Computed values

Formula; Space group; Case; Theory; Remark; Result
AlGa₂ScN₄; P3m1; (0001)-plane biaxial strain: -3%; PBEsol; -; mean atomic volume 11.4 Å³ per atom
AlPt₂Fe₂; C2/m; -; LDA; -; "D(E) averaged from about 0.4 eV below to about 0.4 eV above EF 0.882 states/eV per atom; spin polarization near the Fermi level -37.36 %; maximum spin magnetic moment on a single atom 2.455 μB"
Pd₂CoRhAs₂; P4̄m2; -; HSE06; -; theoretical electronic band gap 0.00 eV
La3YO; Pm-3m; at 2 GPa; AM05; -; mean atomic volume 25.7 Å³ per atom
CsNa2As; Fm-3m; -; r2SCAN; -; harmonic mean of the directional hole effective masses 0.307 m_e
GaCu₃Ca₂; Cm; -; PET-OMat-S (machine-learned potential); -; "isotropic shear modulus μ (Hill approximation) 23.39 GPa; Young's modulus E in the Hill approximation 61.76 GPa; νH 0.320; longitudinal sound speed in the polycrystalline material 4.256 km s⁻¹; vt (polycrystal) 2.189 km s⁻¹; θD from the mean sound velocity 272.1 K"
Ca₂SbBr; R3̄m; -; r2SCAN; -; mean atomic volume 32.2 Å³ per atom
Zn3Al; I4/mmm; -; MS2; -; "D(E) averaged from about 0.2 eV below to about 0.2 eV above EF 0.301 states/eV per atom; ⟨vF⟩ 14.18 10⁵ m/s"
In₂BP₃; I4̄m2; (001)-plane biaxial strain: -1.5%; r2SCAN; -; "elastic strain energy 3.998 meV per atom; mean biaxial stress (tension positive) -2.089 GPa"
AlGaCdSSe₃; P1; -; LDA; doubtful: it includes the strain energy of another functional's geometry; enthalpy of formation -0.71 eV atom⁻¹
B2NP; Pmc21; -; r2SCAN; -; "lowest optical phonon frequency at Γ (imaginary shown as negative) 260.8 cm-1; κl,avg (300 K) 116.6 W/(m K); orientation-averaged phonon thermal conductivity at 300 K for isotopically pure material 125.9 W/(m K)"
Be₄Te₃O; P4̄3m; -; RPA@r2SCAN; -; enthalpy of formation -0.76 eV atom⁻¹